DFT results

Crystal & Symmetry & System & Functional & Remark & Result \\
\hline
HfIr4Al3 & P4/mmm & - & LDA & - & N(E) within ~0.2 eV of EF 0.233 states/eV per atom \\
Ti2WPd & P4/mmm, #123 & - & LAK & - & N(E) within ~0.2 eV of EF 0.698 states/eV per atom; ⟨vF⟩ 3.811 10⁵ m/s \\
YNi2Ga2C & P4/mmm, #123 & - & vdW-DF-cx & - & N(E) within ~0.2 eV of EF 0.447 states/eV per atom \\
ZrPtAl & P-62m, #189 & - & PBEsol+SOC & - & N(E) within ~0.2 eV of EF 0.442 states/eV per atom \\
ordered Zr0.5Ti0.5Te2 & P2/m, #10 & -3% uniaxial strain along [001], other dimensions held & HSE06+D3(BJ) & doubtful & N(E) within ~0.2 eV of EF 0.246 states/eV per atom \\
LaMn2Ga2 & I4/mmm, #139 & - & r2SCAN+rVV10 & not the ground state & N(E) within ~0.2 eV of EF 0.587 states/eV per atom; DOS spin polarization near EF 17.41 %; highest spin moment of any atom 3.981 μ_B \\
WGe2 (tungsten digermanide) & I4/mmm, #139 & +1% uniaxial strain along [110], other dimensions held & optB88-vdW & - & N(E) within ~0.2 eV of EF 0.326 states/eV per atom; ⟨vF⟩ 4.374 10⁵ m/s; E_strain 1.725 meV atom⁻¹; σ (uniaxial, tension positive) 3.328 GPa \\
TiRh2Al3 & Pm & - & PBEsol & - & N(E) within ~0.2 eV of EF 0.511 states/eV per atom; modulus of rigidity (Hill average) 56.73 GPa; Young's modulus (Voigt–Reuss–Hill average) 151.3 GPa; direction-averaged Drude plasma frequency 2.986 eV; ρ × λ (directional average) 18.21 10⁻¹⁶ Ω m²; isotropic Poisson ratio (VRH) 0.334 \\